{"formula": "InGaZnO4 quenched into the amorphous state at 270 K ps⁻¹", "case": "O atom (bonded to 1 In, 1 Ga and 2 Zn; 3.22 Å from the defect) at interstitial H (charge +1; as a hydroxyl; nearest metals Zn at 2.4 Å, Zn at 2.5 Å, Zn at 2.6 Å, Ga at 2.6 Å and In at 2.6 Å)", "xc": "LAK on r²SCAN geometries", "remark": "such values missed their lab check; a learned potential made the glass", "¹⁷O quadrupolar coupling constant C_Q [MHz]": 2.64}